First-principles data

## CoAlF₆ (R3̄), on the lattice of IrAlF6
DFT-PBEsol results
calculated band-gap energy: 0.0 eV